Calculated properties

Na₃AsSe₄ (P-42₁c) / PET-OMat-S (machine-learned potential) / B_0: 19 GPa
AgInO (P4/mmm) / MACE-MPA-0 (machine-learned potential) / B_0: 83 GPa
sodium carbide (I4₁/acd) / DFT (LDA) / B_0: 37 GPa
TaZr₃C₄ (R-3m) / PET-OMat-S (machine-learned potential) / B_0: 238 GPa
B20 rhodium silicide / DFT-r2SCAN / B_0: 245 GPa
Pb₂CGe (Cm) / PET-MAD-S 1.6 (machine-learned potential) / B_0: 58 GPa
Mg4Zr2SnSiN8 (P1) / SevenNet-0+D3(BJ) (machine-learned potential) / B_0: 134 GPa
B1 cadmium oxide / DFT-PBE / B_0: 127 GPa [experiment: bulk modulus 148 GPa (monteponite, isothermal)]
TiSiC2 (P3m1) / DFT-PBEsol / B_0: 192 GPa
clausthalite (lead selenide) / DFT-r2SCAN / B_0: 52 GPa [experiment: bulk modulus 47.7 GPa (cubic, from single-crystal elastic constants)]
titanium arsenide (Fm-3m) / PET-OMat-S (machine-learned potential) / B_0: 116 GPa
AlGaSb2 (P4/mmm) / DFT-r2SCAN / B_0: 65 GPa
SiSn (Imm2) / DFT-PBE / B_0: 51 GPa
PdBa₂H₆ (Cmce) / PET-MAD-S 1.6 (machine-learned potential) / B_0: 33 GPa
Mo₃TaN₄ (P2/m) / PET-OMAD-S (machine-learned potential) / B_0: 340 GPa
Ga3P2As (Imm2) / GFN1-xTB (tight binding) / B_0: 65 GPa